First-principles data

Within r²SCAN, Rb2CO3 (P2_1/c, No. 14) is found to have a formation energy of -1.88 eV per atom. Measurements on it find a formation enthalpy of -1136 kJ/mol, or -1.9623 eV/atom (298 K).